Calculated properties

## single Ru_ad on bare, dimerized Si(100) (buckled, p(2×2)), surface reactions not excluded
rev-vdW-DF2 results
remark: the same calculation in r2SCAN+rVV10 missed its lab check; an atom lies within the surface; it reacts with the surface, and a lower structure may well be missing
single-atom adsorption strength relative to the gas-phase atom (higher = more strongly bound): 7.70 eV

## zinc-blende AlP (F-43m), Sr on Al's site
DD-RSH-CAM results
remark: this method missed its lab check
upper limit of the stable charge-state range: 1 e
lower limit of the stable charge states: -1 e

## interstitial H in amorphous In-Hf-Zn oxide (In:Hf:Zn = 3:1:2), 145-atom sample no. 2
r2SCAN + transition-state theory results
remark: a learned potential made the glass; the activation energy is too high, to judge by measurements on In-Ga-Zn oxides
activation energy of the defect's diffusivity at charge +1, 100 to 400 °C: 1.06 eV
common logarithm of the pre-exponential diffusion constant D₀ in cm² s⁻¹, charge state +1, 100 to 400 °C: -1.3

## polar o-phase (Pca21) Hf0.5Zr0.5O2 (010) film with 6 layers of metal ions and vacuum on both sides, polar axis c, Hf and Zr in alternate planes, 2×1 cell, bare, doped with 2 N for O and 1 O vacancy per 53 Å² cell, dopants in the second cation layer
LDA on r2SCAN+rVV10 geometries results
remark: not checked against measurements
N dopant formation energy with NH3 as the source and H2O as the sink: 2.621 eV per N
Δ(E_vac,near − E_vac,far) on doping (faces near to and far from the dopants): -0.29 eV

## the reaction Ir(Me-amd)(CO)2* → Ir(Me-amd)(CO)* + CO* on Ir(111) precovered with 7.4 Si per nm², 1.61 nm² cell, Me-amd: N,N'-dimethylacetamidinate
harmonic transition-state theory on RPBE//rev-vdW-DF2 results
remark: the surface itself rearranges; the barrier may be far too high, as the path may not begin at the reactant's lowest pose; may be too fast, as any rise to the separated fragments isn't counted
log₁₀ of the forward rate constant kf (s⁻¹) at 200 °C: -3.2
log₁₀ of the forward rate constant kf (s⁻¹) at 300 °C: -0.3
log₁₀ of the forward rate constant kf (s⁻¹) at 400 °C: 1.8

## Be-doped BAs (F-43m, 5.7×10²⁰ cm⁻³, 1.56% of B sites substituted), periodically repeated neutral dopants, lattice constants fixed at the undoped r2SCAN values, no SOC
r2SCAN results
remark: not checked against measurements
EV − EF: 0.246 eV
energy difference between the conduction band edge and the Fermi level (Ec − EF): 1.567 eV

## 4H-silicon carbide, (Si_C–N_C) defect complex, 4H structure, net charge -1, Cs-symmetric geometry
RPBE at r2SCAN's lattice results
remark: the structure may be metastable in r2SCAN; may depend on the cell's size and k-points
interatomic distance d_N–Si from the defect N, averaged over 2 adjacent Si atoms: 1.814 Å

## theta-alumina, diffusion of interstitial Sn, path: the lowest for long-range travel along one line, charge 0
PBEsol results
remark: a rival form or path lies close; not checked against measurements
migration volume ΔVm = ∂Em/∂P: 2.3 Å³
strain derivative of the migration barrier for biaxial strain in the (001) plane (tensile positive): -12 meV/%
slope of the hopping barrier versus tensile strain for uniaxial loading along [100]: -25 meV/%

## amorphous In-Ga-Zn-O (In:Ga:Zn = 1:4:1), Ga atom (bonded to 4 O; 3.12 Å from the defect) at an O vacancy holding one H (charge -1; as H on metal; the missing O was bonded to 1 In and 3 Ga; nearest metals Ga at 1.8 Å, Ga at 2.0 Å, In at 2.5 Å, Ga at 2.5 Å and Ga at 3.1 Å)
HSE06 on r2SCAN geometries results
remark: such values missed their lab check; a learned potential made the glass; metals trap two of the electrons, and in HSE06 such forms are almost never as stable as charge +1
NQCC C_Q for Ga-71: 16.3 MHz

## reaction of In(CH3)3 with Si2Cl6 to form In(SiCl3)(CH3)2 and SiCl3CH3 in the gas phase
ωB97M-V//ωB97X-D3(BJ) results
remark: not checked against measurements; a lower saddle may exist
singlet TS enthalpy at 298 K with respect to the isolated reactants (step 1 of 2): 83.4 kJ mol⁻¹

## gas-phase dissociative ionization e⁻ + Mo(CO)5(SMe2) → Mo(CO)4(SMe2)⁺ + CO + 2 e⁻
PBE0-D3(BJ)//ωB97X-D3(BJ) results
remark: not checked against measurements
0 K thermochemical threshold energy: 8.95 eV

## amorphous In-Ga-Zn-O (In:Ga:Zn = 3:2:1), In atom (bonded to 5 O; 2.69 Å from the defect) at interstitial H (charge -1; as a hydroxyl; nearest metals In at 2.6 Å, Zn at 2.6 Å, In at 2.7 Å, Ga at 2.8 Å and Ga at 3.0 Å)
r2SCAN results
remark: not checked against measurements; a learned potential made the glass; it may ionize in a larger cell; metals trap two of the electrons, and in HSE06 such forms are almost never as stable as charge +1; without the cell's charged background, about 0.2 eV higher per unit of positive charge; with the core hole its sign may differ
In 1s XPS binding energy shift (initial-state approximation) referenced to the mean of all In sites in the defect-free film: 0.00 eV
In 1s binding energy shift without final-state effects, relative to the same atom in the absence of the defect: 0.17 eV

## gas-phase ligand exchange Ir(acac)3 + AlH3 → IrH(acac)2 + AlH2(acac), acac: acetylacetonate
ωB97X-D3(BJ) results
length of the first reactant's iridium–oxygen bond undergoing reaction: 2.01 Å
Mayer bond order of the reacting Ir-O bond in the first reactant: 1.12
Hirshfeld charge of Ir in the first reactant: 0.36 e
second reactant's reacting Al–H bond length: 1.59 Å
Mayer bond order of the second reactant's reacting aluminum–hydrogen bond: 0.95
Hirshfeld charge at the Al center of the second reactant: 0.49 e

## monoclinic HfO2(-111) hydroxylated to 2.3 bridged and 2.3 terminal OH groups/nm², surface Hf atom (bonded to 6 O, and to O of the adsorbate; 1.5 Å below the adsorbate-free surface's top heavy atom; one of 2 alike) beside intact adsorbed Hf(OiPr)4, adsorption density 0.57 nm⁻²
r2SCAN ΔSCF on r2SCAN+rVV10 geometries results
remark: its lab check passed, but had no case like this; its calibration, in a metal, may not carry over; less sure for a transition metal in a compound
Hf 4f7/2 binding energy (referenced to the vacuum level of the adsorbate-free surface, calibrated to one measured line): 21.35 eV

## the transition state of the gas-phase protolysis Ti(CH3)2Cp2 + HI → Ti(CH3)Cp2I + CH4, singlet path, step 1 of 2
ωB97X-D3(BJ) results
interatomic distance R(Ti-C) for the bond cleaved during the reaction: 2.21 Å
titanium-carbon bond order from Mayer analysis for the bond that the reaction breaks: 0.89
interatomic distance R(H-I) for the bond cleaved during the reaction: 1.80 Å
hydrogen-iodine bond order from Mayer analysis for the bond that the reaction breaks: 0.68
titanium–iodine distance for the bond that the reaction forms: 4.07 Å
Ti–I Mayer BO (bond made in the reaction): 0.12

## α-quartz SiO2 (P3221), Ge on Si's site next to Zr on Si's site, net spin 0 μB at charge 0 and 1 μB at charge -1
DD-r2SCAN results
remark: the same atoms are lower as another defect; the pair isn't bound at some charges; such values missed their lab check
reorganisation energy λ for q = 0, starting at the q = -1 equilibrium geometry: 3.44 eV

## non-crystalline In-Ga oxide of metal composition In:Ga = 1:2, Ga atom (bonded to 4 O; 3.49 Å from the defect) at interstitial H (charge -1; as a hydroxyl; nearest metals Ga at 2.5 Å, Ga at 2.6 Å, In at 2.9 Å, In at 3.1 Å and Ga at 3.3 Å)
r2SCAN results
remark: such values missed their lab check; a learned potential made the glass; it may ionize in a larger cell; metals trap two of the electrons, and in HSE06 such forms are almost never as stable as charge +1
NQCC C_Q for Ga-71: 14.8 MHz
electric field gradient asymmetry parameter: 0.84

## GaN(0001), with three F for every four top Ga atoms, reaction Ga(OCH3)* + F* + CH3OH(g) → Ga(OCH3)2* + HF(g) at a top Ga atom (originally bonded to 3 N and 3 F), 1.40 nm² cell
rev-vdW-DF2//r2SCAN+rVV10 results
remark: not checked against measurements; the polar slab has an unscreened field
reaction energy of ligand uptake: -0.21 eV

## surface obtained by adding 5.6 H atoms per nm² to the bare (100) face of TiN, recoil ejection of NH2 from the surface, recoil group: whole NH2, direction: outward normal, N-Ti bonds to surface: 2, depth of group's N below highest atom: 0.71 Å, cell: 0.71 nm², temperature: 0 K
r2SCAN results
mean nitrogen-titanium bond length to the surface before the kick: 2.19 Å
⟨d(N-H)⟩ within the group before the kick: 1.02 Å
initial net Bader charge of the group: -0.61 e
atoms-in-molecules (AIM) charge on the kicked N before the impulse: -1.39 e
average net atomic charge (Bader) per Ti atom bonded to it before the recoil is applied: 1.77 e

## hydrolysis of the Zn–Se bond in the ZnSe cluster model Zn(OH)(H2O)2-SeH by H2O in aqueous solution, hydrolysis in pure water, 3 additional explicit water molecules
r2SCAN-D4/SMD//B3LYP-D4 results
remark: this method missed its lab check; includes the metal's uptake of water; the metal may hold too few waters
ΔG of the reactant complex vs. separated reactants (25 °C): -19.4 kJ mol⁻¹
Gibbs free energy of activation for Zn–Se bond cleavage at 25 °C relative to the separated reactants: 31.8 kJ mol⁻¹
ΔGPC relative to isolated reactants (T = 25 °C): 26.4 kJ mol⁻¹

## AlN (aluminum nitride), (Ti_Al–O_N) defect complex, charge -1, spin 3/2, about C1 symmetry, nucleus: Al with 1 O at 1.80 Å and 3 N at 1.86 to 1.88 Å, 3.21 Å from the atom with the most spin
r2SCAN on HSE06 geometries results
remark: the isotropic part lacks core polarization
isotropic ²⁷Al HFCC: 9.30 MHz
axial part b of the aluminum-27 hyperfine interaction (A∥ = A_iso + 2b): 0.57 MHz

## amorphous InGaZn4O7 with an amorphous Al2O3 overlayer, O atom (bonded to 2 Al at 1.73 to 1.78 Å and 1 Zn at 1.91 Å; 2.9 Å from the defect's centre; 0.8 Å into the amorphous Al2O3 from the interface) at an O vacancy with added 2 H (charge +2; 0.1 Å into the amorphous Al2O3 from the interface) in a stack
r2SCAN ΔSCF on HSE06 geometries results
remark: atoms' shifts narrowly missed their lab check; one small model of the interface; includes a wider rearrangement of the stack; atoms move off their sites
O 1s binding energy shift relative to the average inside the defect-free amorphous Al2O3: 0.34 eV

## amorphous In-Ga-Zn oxide (In:Ga:Zn = 5:1:6), Zn atom (with a share of the trapped electrons; neighbours O at 1.95, 1.97 and 2.12 Å; nearest metal Zn at 2.60 Å; 1.74 Å from the defect) at an O vacancy (charge 0; the missing O was bonded to 4 Zn; nearest metals Zn at 1.5 Å, Zn at 1.6 Å, Zn at 1.7 Å, Zn at 2.9 Å and Zn at 3.2 Å)
r2SCAN results
remark: not checked against measurements; a learned potential made the glass; with the core hole its sign may differ
Zn 1s XPS binding energy shift (initial-state approximation) referenced to the mean of all Zn sites in the defect-free film: 0.54 eV
Zn 1s binding energy shift without final-state effects, relative to the same atom in the absence of the defect: 0.91 eV

## amorphous In-Ga oxide (In:Ga = 2:1), In atom (bonded to 6 O at 2.06 to 2.37 Å) (the higher in coupling of 2 such), defect-free, quenched sample 4
LAK on r2SCAN geometries results
remark: such values missed their lab check, which had only other elements; a learned potential made the glass
QCC C_Q for In-115: 305 MHz

## ZnSe (zinc selenide), Pt_i center, best-case growth conditions for incorporation, μ_Pt = -0.18 eV with the elemental standard state as zero
r2SCAN with HSE06 band edges results
remark: a lower state may be missing; not checked against measurements
charge-state +2 formation energy (EF at the VB maximum): 1.52 eV
charge-state +1 formation energy (EF at the VB maximum): 1.75 eV
charge-state 0 formation energy (EF at the VB maximum): 2.37 eV
formation energy with the Fermi level at midgap: 2.37 eV

## InGaZnO4 (P2/m), Sn on In's site next to Zn on Ga's site, with its cations ordered, on the In site with 6 O neighbours at a mean 2.19 Å, net spin 1 μB at charge +1 and 0 μB at charge 0
HSE06 results
total mass-weighted distortion ΔQ (+1/0): 2.70 amu^½ Å
maximum ionic displacement between the +1 and 0 charge states: 0.15 Å

## non-crystalline Ga-Zn oxide of metal composition Ga:Zn = 1:5, O atom (neighbours Ga at 1.82 Å (which has 4 O), Zn at 1.97 Å (4 O), Zn at 2.04 Å (4 O), Zn at 2.07 Å (4 O)), defect-free, melt-quenched sample 5, broadened by 1 eV, energy scale aligned to the experimental peak of ZnO
r2SCAN with half a core hole results
remark: such values missed their lab check; a learned potential made the glass
O K-edge absorption onset at a cross section of 0.25 Mb: 532.70 eV
center of mass of the O K-edge XAS spectrum between 528 and 548 eV: 539.02 eV
O K-edge XAS peak position (only peak): 537.9 eV

## hexagonal La2O3 (P-3m1), Zr on La's site, charge 0, spin 1/2, about Cs symmetry, nucleus: La with 7 O at 2.37 to 2.95 Å, 3.57 Å from the atom with the most spin, mean of 2 alike
r2SCAN on HSE06 geometries results
remark: this charge is never the stable one
spin density integrated over the atom's Voronoi cell: 0.069 electrons

## tetragonal strontium titanate, Cr_Ti center, charge -1, spin 3/2, about C1 symmetry, nucleus: Ti with 6 O at 1.86 to 2.05 Å, 3.84 Å from the atom with the most spin, mean of 3 alike
r2SCAN on HSE06 geometries results
remark: not checked against measurements; some of the distortion may be the host's own; its structure isn't quite that of the measured centre
⁴⁷Ti quadrupolar coupling constant: 3.45 MHz

## hydrogenated amorphous silicon, with 10% H (modelled as H12Si108), reaction Si-H + CH3OH → Si-OCH3 + H2 of one molecule with one Si-H bond, at one 1.5 Å bond picked as typical, with the attacked Si bonded to H at 1.50, Si at 2.38, Si at 2.39 and Si at 2.41 Å, and the leaving H to 1 Si
rev-vdW-DF2 on r2SCAN+rVV10 geometries results
remark: the same calculation in r2SCAN+rVV10 missed its lab check on reaction energies; a learned potential made the glass; some cells of the glass have a lower form
reaction energy ΔE (from the isolated molecule and bare glass, byproduct released as gas, negative if favorable): 0.11 eV

## non-crystalline Ga-Zn oxide of metal composition Ga:Zn = 1:2, O atom (neighbours Ga at 1.82 Å (which has 4 O), Zn at 1.91 Å (4 O), Zn at 1.97 Å (4 O)), defect-free, melt-quenched sample 6, broadened by 1 eV, energy scale aligned to the experimental peak of ZnO
r2SCAN with half a core hole results
remark: not checked against measurements; a learned potential made the glass
maximum cross-section σ_max of the 1st of 2 O K-edge absorption peaks: 1.20 Mb
X-ray absorption cross-section σ at the 2nd of 2 O K-edge peaks: 0.59 Mb

## CH2CH(ads) → CH2C(ads) + H(ads) on the Rh(100) surface
rev-vdW-DF2 results
remark: this method missed its lab check
Ea from the adsorbed reactant: 0.43 eV